Simulation summary

an O vacancy in amorphous InGaZnO4 of low density (5.24 g/cm³) was studied in HSE06 hybrid DFT (remark: a learned potential made the glass; not checked against measurements), where its standard deviation over sites of the lowest single-hop barrier (charge +2, the vacancy moves) equals 0.30 eV.

An N atom (bonded to 2 H and N, and to Si of the surface) of intact adsorbed N2H4 on bare Si(100), with buckled dimers (p(2×2)) (coverage 0.85 per nm²) was studied in PBEsol ΔSCF on r2SCAN+rVV10 geometries (remark: at best metastable, as a reacted form is lower), where its core-level N 1s binding energy (from the vacuum level of the adsorbate-free surface, calibrated to one measured line) equals 406.99 eV.